Compound; System; Functional; Remark; Size of the quadrupole coupling C_Q of ²H (mean over 24 sites) [MHz]; Size of the quadrupole coupling C_Q of ²H (lowest of 24 sites) [MHz]; Size of the quadrupole coupling C_Q of ²H (highest of 24 sites) [MHz]; Scatter (1σ) of the size of the quadrupole coupling C_Q of ²H (over 24 sites) [MHz]; Size of the quadrupole coupling C_Q of ²H (mean over the 7 sites where it's bonded to 1 Ga and 1 Zn) [MHz]; Size of the quadrupole coupling C_Q of ²H (mean over the 5 sites where it's bonded to 2 In) [MHz]
underdense amorphous InGaZnO4 of density 5.53 g/cm³; H on metal at an O vacancy holding one H (charge +1); r2SCAN; "such values missed their lab check, which had only other elements; a learned potential made the glass; some sites aren't minima in HSE06; some sites include a lasting rearrangement of the glass"; 0.061; 0.030; 0.083; 0.014; 0.067; 0.053